Computed values

an unsupported (-111) nanosheet comprising 5 cationic layers of m-HfO2 (P21/c) (1 NH3(ads) per side per cell, cell area 44 Å²) was studied in one-shot HSE06 on r2SCAN+rVV10 orbitals and geometries (remark: not checked against measurements; sensitive to the arrangement of H; the k-mesh can miss a band edge), where its ionisation energy (mean of both faces) equals 6.22 eV, its electron affinity (mean of both faces) equals 0.69 eV and its computed band gap (counting any surface states) equals 5.52 eV.

Within r2SCAN+rVV10, an unsupported (-111) nanosheet comprising 2 cationic layers of m-ZrO2 (P21/c) (exchange of one O for 2 F on both faces, 4 per face per 44 Å² cell) (remark: not checked against measurements; it may have no barrier to the lower form; only metastable; the k-mesh can miss a band edge) is found to have an ionisation energy (face with the higher vacuum level) of 9.73 eV, an ionisation energy (face with the lower vacuum level) of 9.66 eV, an electron affinity (face with the higher vacuum level) of 4.72 eV, an electron affinity (face with the lower vacuum level) of 4.66 eV and a computed band gap (counting any surface states) of 5.01 eV.

Within HSE06 on r2SCAN+rVV10 geometries, a free-standing (010) slab of polar orthorhombic (Pca21) Hf0.5Zr0.5O2 with 6 cation layers (P along c, Hf and Zr ordered on alternate planes, 2 NH substituted for as many O per 27 Å² on each face) (remark: not checked against measurements; sensitive to the arrangement of H; the k-mesh can miss a band edge) is found to have an ionisation energy (mean of both faces) of 6.24 eV, an electron affinity (mean of both faces) of 1.60 eV and a computed band gap (counting any surface states) of 4.63 eV.